We ran PBEsol on Sc2Zn2O5(10-10) surface (P-3m1) (slab thickness = 11.0 Å) and found that its E_vac − E_VBM is 5.73 eV.
We ran AM05 on ordered Ga0.75Al0.25P0.25As0.75(11-20) surface (P3m1) (slab thickness = 5.9 Å) and found that its E_vac − E_VBM is 5.31 eV.
We ran HSE06 on Sr2CoTcO6(100) surface (I4/m) (slab thickness = 5.5 Å) (remark: not the ground state) and found that its E_vac − E_VBM is 5.14 eV.
When a 2D sheet of SiSbSe3 (R-3) (2L) is calculated with r2SCAN+D3(BJ)-ATM+SOC, the E_vac − E_VBM is 5.38 eV.
When a 2D sheet of InSiS3 (P-31m) (3L) is calculated with rev-vdW-DF2, the E_vac − E_VBM is 6.40 eV.
When CsInBr3(110) surface (Fm-3m) (slab thickness = 8.0 Å) is calculated with r2SCAN, the E_vac − E_VBM is 6.01 eV.
We ran HSE06 on Al2BP3(100) surface (Imm2) (slab thickness = 9.0 Å) and found that its E_vac − E_VBM is 6.02 eV.
We ran PBEsol on the (100) surface of Mg3ZnO4 (Imm2) (7.0 Å film) and found that its E_vac − E_VBM is 5.16 eV.
We ran r2SCAN+D3(BJ)-ATM on β-Be3N2(10-10) surface (slab thickness = 9.8 Å) and found that its E_vac − E_VBM is 5.15 eV.
We ran HSEsol on Na3BrI2(010) surface (Immm) (slab thickness = 9.4 Å) and found that its E_vac − E_VBM is 6.46 eV.
When Pb4CdTe5(100) surface (C2/m) (slab thickness = 15.4 Å) is calculated with HISS, the E_vac − E_VBM is 4.97 eV.
When a 2D sheet of BSe is calculated with PBEsol, the E_vac − E_VBM is 5.70 eV.